Compound	Space group	Theory	Volume [Å³ per atom]
orthorhombic LaThNi2	Pmmn, orthorhombic	r2SCAN+rVV10	21.8
rhombohedral Y2PCl2	R-3m, rhombohedral	rev-vdW-DF2	24.4
ThN2H2	P-3m1	r2SCAN+rVV10	13.0
orthorhombic PbCuBr3	Cmcm, orthorhombic	r2SCAN+rVV10	27.1
BaCu	R-3m	r2SCAN+rVV10	34.9
rocksalt ThC	-	r2SCAN+rVV10	19.1
tetragonal Lu2MgNiCd	P4mm, tetragonal	DFT (r2SCAN)	21.2
MoSe2	P-62c	optB86b-vdW	21.4